Calculated properties

Cs2NaAuO (P4/mmm, #123)
functional: r2SCANh
calculated smallest direct gap: 1.611 eV

CaMgIn (P4/nmm, #129), at 4 GPa
functional: vdW-DF-cx
density of states within about 0.2 eV of the Fermi level: 0.416 states/eV per atom

BaMgPd2Al2 (P-3m1, #164)
functional: hybrid DFT (HSE06)
energy of formation: -0.7 eV per atom

Ga4PAsSb2 (Pmm2)
functional: PBEsol+D4+SOC
remark: without LO-TO splitting
top optical phonon: 330 cm⁻¹

ordered In0.5Al0.5As0.25Sb0.75 (P-4m2, #115)
functional: DFT (LDA)
remark: doubtful: the gap is so narrow that the bands may be inverted
hole mass (harmonic mean over directions): 0.059 m_e

ordered Mg0.25Cd0.5Hg0.25S (Pm, #6), +2.4% uniaxial strain along [001], other dimensions held
functional: DFT (r2SCAN)
energy relative to the unstrained cell: 3.651 meV/atom
uniaxial stress, positive in tension: 1.944 GPa

In2AlBAs4 (Amm2), at 3 GPa
functional: r2SCAN+D3(BJ)
volume: 22 Å³ per atom

BeZnS2 (Pmn21, #31)
functional: PET-OMat-S+D3(BJ) (machine-learned potential)
remark: without LO-TO splitting
top optical phonon: 599 cm⁻¹